Computed values

Q: What does HSE06+BSE give for Rb4O8ICl3 (Imm2)?
A: The binding energy of the first direct exciton is 2.128 eV.